{"compound": "CH7CuN9", "space_group": "C2/c", "method": "r²SCAN+rVV10 shifted to the HSE06 gap", "onset of direct absorption at 10 per μm [eV]": 6.04}
{"compound": "AuNbS3", "space_group": "P21/m", "method": "r²SCAN+rVV10 shifted to the HSE06 gap", "onset of direct absorption at 10 per μm [eV]": 1.26}
{"compound": "C12H18Cl2N2O2", "space_group": "P-1", "method": "r²SCAN+rVV10 shifted to the HSE06 gap", "onset of direct absorption at 10 per μm [eV]": 5.29}
{"compound": "Bi2OSe2", "space_group": "P4/nmm", "method": "r²SCAN shifted to the HSE06 gap+SOC", "onset of direct absorption at 10 per μm [eV]": 1.02}
{"compound": "K3Pb2Cl8", "space_group": "P-1", "method": "r²SCAN+rVV10 shifted to the HSE06 gap", "onset of direct absorption at 10 per μm [eV]": 3.92}
{"compound": "C20H12FeN8Pd", "space_group": "P-1", "method": "r²SCAN+rVV10 shifted to the HSE06 gap", "onset of direct absorption at 10 per μm [eV]": 3.38}
{"compound": "Mg2Fe7O12", "space_group": "C2/c", "method": "r²SCAN+U shifted to the HSE06 gap", "onset of direct absorption at 10 per μm [eV]": 3.16, "direct absorption at 589 nm [per μm]": 2.7}
{"compound": "RbAgPuS3", "space_group": "P21/m", "method": "r²SCAN+rVV10 shifted to the HSE06 gap", "onset of direct absorption at 10 per μm [eV]": 1.72}